Simulation summary

## K<sub>3</sub>F<sub>2</sub>Cl (space group P-3m1, trigonal)
WC results
θ<sub>D</sub>^el: 297.8 K

## Ag-Li compound Ag<sub>5</sub>Li (space group Pmmm, orthorhombic)
DFT (PBEsol) results
θ<sub>D</sub>^el: 232.6 K